Simulation summary

formula; method; remark; calculated optical band gap (Tauc) [eV]; RI at 633 nm
Bi0.22Ta0.17Te0.61O1.97 glass; r²SCAN with HSE06's shift; a learned potential made the glass; 3.629; 2.244